According to r2SCAN, polar orthorhombic (Pca21) Hf0.5Zr0.5O2 with Mg on 6.25% of the cation sites and compensating vacancies on 3.12% of the O sites ((111) film at -2% biaxial strain, one quasi-random Hf15Zr15Mg2O62 cell, single domain, axis 1 the long one and 3 along the polarization as counted from fluorite) (remark: not checked against measurements) has an elastic stiffness C11 of 378 GPa, an elastic stiffness C22 of 402 GPa, an elastic stiffness C33 of 408 GPa, an elastic stiffness C23 of 141 GPa, an elastic stiffness C13 of 123 GPa and an elastic stiffness C12 of 156 GPa.

According to PBEsol, ferroelectric orthorhombic HfO2 (space group Pca21) with 1.56% of the anion sites occupied by N and 1.56% by H (stress-free, Hf32O62NH cell, single domain, axis 1 the long one and 3 along the polarization as counted from fluorite) (remark: not checked against measurements) has an elastic stiffness C11 of 396 GPa, an elastic stiffness C22 of 396 GPa, an elastic stiffness C33 of 393 GPa, an elastic stiffness C23 of 133 GPa, an elastic stiffness C13 of 121 GPa and an elastic stiffness C12 of 154 GPa.

At the HSE06 level, Pca2₁ HfO2 with Ba on 3.12% and W on 3.12% of the cation sites (stress-free, one quasi-random Hf30BaWO64 cell, single domain, axis 1 the long one and 3 along the polarization as counted from fluorite) (remark: not checked against measurements) shows an elastic stiffness C11 of 267 GPa, an elastic stiffness C22 of 383 GPa, an elastic stiffness C33 of 371 GPa, an elastic stiffness C23 of 125 GPa, an elastic stiffness C13 of 69 GPa and an elastic stiffness C12 of 107 GPa.

At the LDA level, polar orthorhombic (Pca21) ZrO2 with Ba on 3.12% of the cation sites and W on 3.12% of the cation sites (stress-free, one quasi-random Zr30BaWO64 cell, single domain, axis 1 the long one and 3 along the polarization as counted from fluorite) (remark: not checked against measurements) shows an elastic stiffness C11 of 355 GPa, an elastic stiffness C22 of 370 GPa, an elastic stiffness C33 of 332 GPa, an elastic stiffness C23 of 132 GPa, an elastic stiffness C13 of 111 GPa and an elastic stiffness C12 of 151 GPa.

At the r²SCAN+rVV10 level, polar orthorhombic (Pca21) HfO2 with La on 6.25% of the cation sites and V on 6.25% of the cation sites (stress-free, one quasi-random Hf28La2V2O64 cell, single domain, axis 1 the long one and 3 along the polarization as counted from fluorite) (remark: not checked against measurements) shows an elastic stiffness C11 of 311 GPa, an elastic stiffness C22 of 364 GPa, an elastic stiffness C33 of 376 GPa, an elastic stiffness C23 of 130 GPa, an elastic stiffness C13 of 101 GPa and an elastic stiffness C12 of 120 GPa.

According to PBEsol, B4 ZnO with 8.33% S occupancy of the anion site (stress-free, Zn48O44S4 cell, single domain) (remark: not checked against measurements) has an elastic stiffness C11 of 191 GPa, an elastic stiffness C12 of 114 GPa, an elastic stiffness C13 of 102 GPa, an elastic stiffness C33 of 210 GPa and an elastic stiffness C44 of 35 GPa.

At the PBEsol level, Pca2₁ HfO2 with Y on 6.25% and W on 3.12% of the cation sites (stress-free, one quasi-random Hf29Y2WO64 cell, single domain, axis 1 the long one and 3 along the polarization as counted from fluorite) (remark: not checked against measurements) shows an elastic stiffness C11 of 369 GPa, an elastic stiffness C22 of 384 GPa, an elastic stiffness C33 of 376 GPa, an elastic stiffness C23 of 127 GPa, an elastic stiffness C13 of 114 GPa and an elastic stiffness C12 of 144 GPa.

According to HSE06, HfO2 (polar orthorhombic, Pca2_1) co-doped with La on 12.5% and Si on 6.25% of cation sites, with charge-compensating vacancies on 3.12% of the O sublattice (stress-free, one quasi-random Hf26La4Si2O62 cell, single domain, axis 1 the long one and 3 along the polarization as counted from fluorite) (remark: not checked against measurements) has an elastic stiffness C11 of 284 GPa, an elastic stiffness C22 of 346 GPa, an elastic stiffness C33 of 330 GPa, an elastic stiffness C23 of 127 GPa, an elastic stiffness C13 of 89 GPa and an elastic stiffness C12 of 129 GPa.

At the r²SCAN+rVV10 level, Pca2₁ ZrO2 with Ca on 6.25% and Nb on 12.5% of the cation sites (stress-free, one quasi-random Zr26Nb4Ca2O64 cell, single domain, axis 1 the long one and 3 along the polarization as counted from fluorite) (remark: not checked against measurements) shows an elastic stiffness C11 of 329 GPa, an elastic stiffness C22 of 368 GPa, an elastic stiffness C33 of 368 GPa, an elastic stiffness C23 of 125 GPa, an elastic stiffness C13 of 105 GPa and an elastic stiffness C12 of 127 GPa.

At the r²SCAN+rVV10 level, polar orthorhombic (Pca21) HfO2 with Lu on 6.25% of the cation sites and compensating vacancies on 1.56% of the O sites ((111) film at 0% biaxial strain, one quasi-random Hf30Lu2O63 cell, single domain, axis 1 the long one and 3 along the polarization as counted from fluorite) (remark: not checked against measurements) shows an elastic stiffness C11 of 394 GPa, an elastic stiffness C22 of 402 GPa, an elastic stiffness C33 of 400 GPa, an elastic stiffness C23 of 133 GPa, an elastic stiffness C13 of 120 GPa and an elastic stiffness C12 of 156 GPa.

At the PBEsol level, polar orthorhombic (Pca21) ZrO2 with Nd on 6.25% of the cation sites and compensating vacancies on 1.56% of the O sites ((001) film at 0% biaxial strain, one quasi-random Zr30Nd2O63 cell, single domain, axis 1 the long one and 3 along the polarization as counted from fluorite) (remark: not checked against measurements) shows an elastic stiffness C11 of 337 GPa, an elastic stiffness C22 of 351 GPa, an elastic stiffness C33 of 346 GPa, an elastic stiffness C23 of 120 GPa, an elastic stiffness C13 of 110 GPa and an elastic stiffness C12 of 137 GPa.

At the r2SCAN level, Pca2₁ HfO2 with Y on 6.25% and V on 6.25% of the cation sites (stress-free, one quasi-random Hf28Y2V2O64 cell, single domain, axis 1 the long one and 3 along the polarization as counted from fluorite) (remark: not checked against measurements) shows an elastic stiffness C11 of 243 GPa, an elastic stiffness C22 of 359 GPa, an elastic stiffness C33 of 377 GPa, an elastic stiffness C23 of 118 GPa, an elastic stiffness C13 of 69 GPa and an elastic stiffness C12 of 86 GPa.